| Compound | Symmetry | System | Functional | Remark | Formation energy E$_f$ [eV] |
|---|---|---|---|---|---|
| Zr$_6$RhSb$_2$ | P31m | neutral Rh self-interstitial (Rh$_\text{i}$), 27 atoms per supercell, pure elements as reference | PET-OMat-S (machine-learned potential) | - | 1.2 |
| Sn$_5$Ge$_7$ | P2 | neutral Sn vacancy (VSn) (site 4 of 4), 24-atom simulation cell, Sn-rich chemical potentials | vdW-DF3-opt2 | doubtful: it includes the strain energy of another functional's geometry | 2.1 |
| La2Rh3AuGa4 | P-4m2 | neutral Ga vacancy (site 1 of 3), 30-atom cell, from the pure elements | PET-OMat-S (machine-learned potential) | - | 1.6 |
| MgPd$_5$Ga | P4/mmm | neutral Pd vacancy (VPd) (11-fold site), 28 atoms per supercell, pure elements as reference | r2SCAN+D3(BJ) | - | 1.3 |